First-principles data

r²SCAN run on Ca2Mg2CuP3 (space group P63/mmc, no. 194), 300 K finished: third-order force as a percentage of the second-order force for classical thermal displacements = 18, 100 × τ_4ph⁻¹/τ_total⁻¹ for heat-carrying modes = 6, percentage of lattice thermal conductivity from wave-like tunnelling = 4